First-principles data

tetragonal MgFePd2 (P4/mmm) by r2SCAN meta-GGA => Fe 3d contribution to N(E_F) in states per eV per Fe atom 1.06, Pd 4d contribution to N(E_F) in states per eV per Pd atom 0.19
CsNaC2 (Pbcm) by r2SCAN meta-GGA => energy offset between the first and second valence bands 0.00 eV
orthorhombic Ga4HCl6 (Pmn21) by r2SCAN+rVV10 shifted to the HSE06 gap => refractive index in the long-wavelength limit 1.98, high-frequency dielectric constant 3.92, RI at 589 nm 2.04, zero-frequency electronic birefringence Δn(0) 0.028, Δn at 589 nm 0.039, Abbe value 22
Cu2AgAu8 (Cmmm) by r2SCAN meta-GGA => V/N 17 Å3/atom
orthorhombic La7Ru2Ga2 (Imm2) by r2SCAN meta-GGA => width of the energy range where the principal components of Re ε differ in sign 0.00 eV, average interband contribution to Im(ε) in the 800–2500 nm range 47
CsCl-type HfCo by r2SCAN meta-GGA => log-log slope of magnetic moment versus volume 1.60, bulk modulus of elasticity 150 GPa
triclinic C10H9ClO2 (P-1) by r2SCAN+rVV10 => m*_DOS (electrons) 7.2 m_0, conduction band effective density of states N_c at 300 K 4.8e+20 cm^-3, energy offset of the second conduction band from the first 0.09 eV, effective hole mass 4.0 m_0, m_dh* 7.2 m_0, 300 K effective density of valence-band states N_V 4.9e+20 cm^-3
cubic TiTaMoIr (F-43m) by r2SCAN meta-GGA => ΔE_f -0.6 eV atom⁻¹
tetragonal MnPt3 (I4/mmm) by r2SCAN meta-GGA => D(E_F) with spin-orbit interaction 0.65 per eV per atom, SOC-corrected cohesive energy 5.14 eV atom⁻¹
monoclinic C14H19N2O2 (Cc) by HSE06 hybrid DFT => max abs(m) in O atomic spheres 0.25 μ_B, max abs(m) in N atomic spheres 0.25 μ_B
triclinic GeSi15 (P1) by r2SCAN meta-GGA => V/N 20 Å3/atom
monoclinic YAgAl (C2/m) by r2SCAN meta-GGA => Bader volume averaged over Y sites 16.8 Å³, Bader volume averaged over Ag sites 28.2 Å³, Bader volume averaged over Al sites 19.6 Å³